With r2SCAN+rVV10, we obtain for Sc3In3UTe8 (No. 166) a first-neighbor distance r(Sc–Te) of 2.95 Å, a first-neighbor distance r(U–Te) of 3.09 Å and a first-neighbor distance r(In–Te) of 3.29 Å.

Calculations on YZr3Co8 (No. 160) with DFT-r2SCAN yield a distance between nearest cobalt atoms of 2.45 Å, a first-neighbor distance r(Zr–Co) of 2.85 Å and a first-neighbor distance r(Y–Co) of 2.90 Å.

With DFT-r2SCAN, we obtain for Rb2BiSbO4 (C2) a first-neighbor distance r(Sb–O) of 1.96 Å, a first-neighbor distance r(Bi–O) of 2.09 Å and a first-neighbor distance r(Rb–O) of 2.82 Å.

With r2SCAN+rVV10, we obtain for TaNi2Se6 (C2/m) a first-neighbor distance r(Ni–Se) of 2.35 Å and a first-neighbor distance r(Ta–Se) of 2.56 Å.

Calculations on Ba4PtAu (No. 123) with DFT-r2SCAN yield a first-neighbor distance r(Ba–Pt) of 3.33 Å and a first-neighbor distance r(Ba–Au) of 3.41 Å.

With DFT-r2SCAN, we obtain for BaAu2Zn3 (No. 12) a distance between nearest zinc atoms of 2.58 Å, a first-neighbor distance r(Au–Zn) of 2.59 Å and a first-neighbor distance r(Ba–Zn) of 3.38 Å.

With DFT-r2SCAN, we obtain for EuBi3V4O16 (No. 115) a first-neighbor distance r(V–O) of 1.71 Å, a first-neighbor distance r(Eu–O) of 2.37 Å and a first-neighbor distance r(Bi–O) of 2.38 Å.

With DFT-r2SCAN, we obtain for Li3Ce3InS8 (No. 166) a first-neighbor distance r(In–S) of 2.66 Å, a first-neighbor distance r(Li–S) of 2.75 Å and a first-neighbor distance r(Ce–S) of 2.79 Å.

With DFT-r2SCAN, we obtain for ScZrNiIr (F-43m) a first-neighbor distance r(Sc–Ir) of 2.79 Å, a first-neighbor distance r(Sc–Ni) of 2.79 Å and a first-neighbor distance r(Zr–Ni) of 2.79 Å.

Calculations on Ba2ScZrSe6 (No. 225) with r2SCAN+rVV10 yield a first-neighbor distance r(Sc–Se) of 2.60 Å, a first-neighbor distance r(Zr–Se) of 2.62 Å and a first-neighbor distance r(Ba–Se) of 3.69 Å.

Calculations on MgIrAuIn (No. 99) with DFT-r2SCAN yield a first-neighbor distance r(Mg–Ir) of 2.72 Å, a first-neighbor distance r(Ir–In) of 2.76 Å and a first-neighbor distance r(Mg–Au) of 2.83 Å.

With DFT-r2SCAN, we obtain for Ca7TaSi2N9 (No. 11) a first-neighbor distance r(Si–N) of 1.72 Å, a first-neighbor distance r(Ta–N) of 1.89 Å and a first-neighbor distance r(Ca–N) of 2.34 Å.

With DFT-r2SCAN, we obtain for ScPuSe2 (No. 166) a first-neighbor distance r(Sc–Se) of 2.74 Å and a first-neighbor distance r(Pu–Se) of 2.95 Å.

Calculations on Mg2MnAu8 (No. 12) with DFT-r2SCAN yield a first-neighbor distance r(Mg–Au) of 2.80 Å, a first-neighbor distance r(Mn–Au) of 2.84 Å and a distance between nearest gold atoms of 2.85 Å.

With DFT-r2SCAN, we obtain for Li3Au3In2 (No. 160) a first-neighbor distance r(Au–In) of 2.76 Å, a first-neighbor distance r(Li–Au) of 2.76 Å and a distance between nearest lithium atoms of 2.84 Å.

With DFT-r2SCAN, we obtain for Sr2CaPd3As4 (P-4m2) a first-neighbor distance r(Pd–As) of 2.53 Å, a first-neighbor distance r(Ca–As) of 2.83 Å and a first-neighbor distance r(Sr–As) of 3.36 Å.

Calculations on Rb2VCl6 (No. 71) with r2SCAN+U+rVV10 yield a first-neighbor distance r(V–Cl) of 2.31 Å and a first-neighbor distance r(Rb–Cl) of 3.43 Å.

With DFT-r2SCAN, we obtain for Pd2Pt9Cu (P4/mmm) a first-neighbor distance r(Pt–Cu) of 2.72 Å, a distance between nearest platinum atoms of 2.72 Å and a first-neighbor distance r(Pd–Pt) of 2.76 Å.

With DFT-r2SCAN, we obtain for Mg4Ni3Cu (No. 123) a first-neighbor distance r(Mg–Ni) of 2.62 Å and a first-neighbor distance r(Mg–Cu) of 2.65 Å.

With DFT-r2SCAN, we obtain for CaPt2Ga2 (No. 139) a first-neighbor distance r(Pt–Ga) of 2.51 Å and a first-neighbor distance r(Ca–Ga) of 3.18 Å.

With DFT-r2SCAN, we obtain for Y5Mg (No. 8) a first-neighbor distance r(Y–Mg) of 3.38 Å and a distance between nearest yttrium atoms of 3.42 Å.

With r2SCAN+rVV10, we obtain for Na2SnGeSe4 (No. 31) a first-neighbor distance r(Ge–Se) of 2.36 Å, a first-neighbor distance r(Sn–Se) of 2.63 Å and a first-neighbor distance r(Na–Se) of 2.82 Å.

Calculations on WCrFe (No. 74) with DFT-r2SCAN yield a distance between nearest chromium atoms of 2.31 Å, a first-neighbor distance r(Cr–Fe) of 2.38 Å and a first-neighbor distance r(W–Fe) of 2.75 Å.

With r2SCAN+rVV10, we obtain for LiAgIn2Se4 (No. 82) a first-neighbor distance r(Li–Se) of 2.53 Å, a first-neighbor distance r(In–Se) of 2.59 Å and a first-neighbor distance r(Ag–Se) of 2.64 Å.

Calculations on K2CeCu2Se4 (No. 12) with r2SCAN+rVV10 yield a first-neighbor distance r(Cu–Se) of 2.44 Å, a first-neighbor distance r(Ce–Se) of 2.85 Å and a first-neighbor distance r(K–Se) of 3.27 Å.

Calculations on EuNi2V2O8 (No. 148) with r2SCAN+U yield a first-neighbor distance r(V–O) of 1.66 Å, a first-neighbor distance r(Ni–O) of 2.05 Å and a first-neighbor distance r(Eu–O) of 2.83 Å.

Calculations on Y2AuZn3Al4 (No. 115) with DFT-r2SCAN yield a first-neighbor distance r(Zn–Al) of 2.42 Å, a first-neighbor distance r(Au–Al) of 2.53 Å and a first-neighbor distance r(Y–Zn) of 3.16 Å.

With DFT-r2SCAN, we obtain for La2Pt2Au (No. 127) a distance between nearest platinum atoms of 2.87 Å, a first-neighbor distance r(La–Pt) of 2.92 Å and a first-neighbor distance r(Pt–Au) of 3.09 Å.

Calculations on Ba5Pt2In (No. 71) with DFT-r2SCAN yield a first-neighbor distance r(Ba–Pt) of 3.17 Å and a first-neighbor distance r(Ba–In) of 3.93 Å.

With DFT-r2SCAN, we obtain for SrAgGa2 (No. 166) a first-neighbor distance r(Ag–Ga) of 2.65 Å and a first-neighbor distance r(Sr–Ga) of 3.32 Å.

Calculations on AlTa3N4 (No. 221) with DFT-r2SCAN yield a first-neighbor distance r(Al–N) of 2.18 Å and a first-neighbor distance r(Ta–N) of 2.18 Å.

Calculations on SrCa4Mg (No. 51) with DFT-r2SCAN yield a first-neighbor distance r(Ca–Mg) of 3.47 Å and a first-neighbor distance r(Sr–Mg) of 3.82 Å.